Simulation summary

Within AM05, the (11-20) surface of CuNbO3 (space group R-3c) (7.7 Å film) is found to have an ionisation energy of 5.4 eV.
Within LDA, Zn substituting for Al in In3AlP4 (space group P-42m) (under -2.4% of biaxial strain in the (001) plane, 1 in 4) (remark: doubtful: it includes the strain energy of another functional's geometry) is found to have a substitutional energy of 1.4 eV.